BaMg2Bi2 (space group P-3m1); r2SCAN meta-GGA; density 5.85 g/cm3; ΔE vs. competing phases -101 meV/atom; cohesive energy of the solid 2.80 eV per atom; vs measured: density 5.95 g/cm³ (Al2CaSi2 type, X-ray density)
F2Li2O4PV (space group No. 2); r²SCAN+U; density 3.38 g/cm3; ΔE vs. competing phases 28 meV/atom
LiLa2TaO6 (space group P21/c); GGA-PBE; density 7.03 g/cm3; ΔE vs. competing phases 13 meV/atom; cohesive energy of the solid 6.81 eV per atom
LaN2OV (space group No. 63); GGA-PBE; density 4.87 g/cm3; ΔE vs. competing phases 121 meV/atom; cohesive energy of the solid 6.36 eV per atom
Be2C2Ti (space group No. 139); r2SCAN meta-GGA; density 4.01 g/cm3; ΔE vs. competing phases 454 meV/atom; cohesive energy of the solid 5.61 eV per atom; DOS at the Fermi level 0.21 per eV per atom
BeP2Sr2 (space group No. 72); LAK; density 3.47 g/cm3; ΔE vs. competing phases -54 meV/atom
Pb2TiVO6 (space group I4mm); GGA-PBEsol; density 7.77 g/cm3
As2Rh4SnSr (space group No. 123), ISPIN = 1; r2SCAN meta-GGA; density 8.51 g/cm3; cohesive energy of the solid 4.77 eV per atom; DOS at the Fermi level 0.29 per eV per atom
Cl6Cs2GdLi (space group No. 225); r²SCAN+rVV10; density 3.76 g/cm3; ΔE vs. competing phases -27 meV/atom; cohesive energy of the solid 4.05 eV per atom
La3MnP3Se (space group No. 160); r2SCAN meta-GGA; density 4.91 g/cm3; cohesive energy of the solid 5.06 eV per atom
BCoFO2 (space group No. 5); r²SCAN+rVV10; density 3.89 g/cm3; ΔE vs. competing phases 140 meV/atom; cohesive energy of the solid 5.68 eV per atom
U2O2Te (space group P-3m1); r2SCAN meta-GGA; density 10.28 g/cm3; ΔE vs. competing phases 15 meV/atom; cohesive energy of the solid 6.45 eV per atom; DOS at the Fermi level 0.05 per eV per atom
CuMn2F6 (space group P-1); r²SCAN+U; density 4.54 g/cm3; ΔE vs. competing phases 23 meV/atom
In3Np (space group No. 221); r2SCAN meta-GGA; density 9.68 g/cm3; ΔE vs. competing phases -93 meV/atom
As2Au3CsK2 (space group No. 166); r2SCAN meta-GGA; density 6.77 g/cm3; ΔE vs. competing phases -17 meV/atom; cohesive energy of the solid 2.89 eV per atom
polydymite (trinickel tetrasulfide); GGA-PBEsol; density 5.02 g/cm3; DOS at the Fermi level 0.64 per eV per atom; vs measured: density 4.77 g/cm³ (polydymite)
NaCoS2 (space group I-42d); GGA-PBE; density 3.06 g/cm3; ΔE vs. competing phases 110 meV/atom; cohesive energy of the solid 3.64 eV per atom; DOS at the Fermi level 0.25 per eV per atom
AsGeH (space group No. 198); r²SCAN+rVV10; density 4.60 g/cm3; ΔE vs. competing phases 98 meV/atom; cohesive energy of the solid 3.09 eV per atom
NaBiMn2O6 (space group Ima2); GGA-PBE; density 6.05 g/cm3; cohesive energy of the solid 4.47 eV per atom; DOS at the Fermi level 0.42 per eV per atom
F8Mn3V (space group No. 3); r²SCAN+U; density 3.97 g/cm3; ΔE vs. competing phases 5 meV/atom
Mn4Fe3ZnC2 (space group P4/mmm); r2SCAN meta-GGA; density 6.67 g/cm3; ΔE vs. competing phases 101 meV/atom; cohesive energy of the solid 4.33 eV per atom; DOS at the Fermi level 0.44 per eV per atom
rutile-type iron dioxide; r2SCAN meta-GGA; density 4.94 g/cm3; ΔE vs. competing phases -11 meV/atom; cohesive energy of the solid 4.87 eV per atom
MnSeO3 (space group Ima2); r²SCAN+U; density 3.89 g/cm3
FeLa3O5 (space group No. 8); r²SCAN+U; density 5.81 g/cm3; ΔE vs. competing phases 129 meV/atom